## shorted FeCAP made of (001)-oriented Pca21 Hf0.5Zr0.5O2 and (100)-oriented, oxygen-terminated IrO2 electrodes, 8 cation planes thick, ordered alloy, rutile IrO2 strained to fit the film, abrupt single-domain model, polarization counted from cubic fluorite, with 1/2 O removed for each outermost cation at its top interface, polarized toward the top interface
r²SCAN+rVV10 results
remark: not checked against measurements; the film became distorted at an interface
mean out-of-plane polar cation–anion off-centring in the bulk material: 0.29 Å

## MFM capacitor of tetragonal (P4mm) KNbO3 (001) with its Ru-terminated RuAl(001) top and bottom electrodes shorted, 16 cation layers, NbO2 below, KO above, CsCl-type RuAl lattice-matched to the film, abrupt interfaces, monodomain, polarization oriented away from the top interface
r²SCAN+rVV10 results
remark: not checked against measurements
mean out-of-plane polar cation–anion off-centring in the bulk material: 0.14 Å

## (0001)-oriented wurtzite Zn0.67Mg0.33O between shorted (110)-oriented molybdenum electrodes, thickness 8 cation planes, ordered alloy, minority cation in zigzag chains, electrode bcc Mo strained to match the film, single polar domain
r²SCAN+rVV10 results
remark: not checked against measurements
mean out-of-plane polar cation–anion off-centring in the bulk material: 0.61 Å

## (0001)-oriented wurtzite Al0.86Sc0.14N between shorted (111)-oriented aluminum electrodes, single-domain ordered-alloy slab with 8 cation planes, minority cations forming zigzag chains, fcc aluminum strained to fit the slab, atomically abrupt interfaces
r²SCAN+rVV10 results
remark: not checked against measurements
mean out-of-plane polar cation–anion off-centring in the bulk material: 0.56 Å

## wurtzite ZnO(0001) sandwiched between short-circuited Mo-terminated MoN(0001) electrodes, 8 cation planes thick, NiAs-type MoN strained to fit the film, single domain
r²SCAN+rVV10 results
remark: not checked against measurements
mean out-of-plane polar cation–anion off-centring in the bulk material: 0.63 Å

## short-circuited RhAl(110)/wurtzite ZnO(0001)/RhAl(110) capacitor, single-domain film of 8 cation layers, abrupt interfaces, CsCl-type RhAl coherently strained to the film
r²SCAN+rVV10 results
remark: not checked against measurements
mean out-of-plane polar cation–anion off-centring in the bulk material: 0.63 Å

## a shorted capacitor of tetragonal (P4mm) PbZr0.5Ti0.5O3 (001) between Rh(001) electrodes, 17 cation planes thick, ending in (Zr,Ti)O2, ordered alloy, fcc Rh strained to fit the film, abrupt single-domain model
r²SCAN+rVV10 results
remark: not checked against measurements
mean out-of-plane polar cation–anion off-centring in the bulk material: 0.42 Å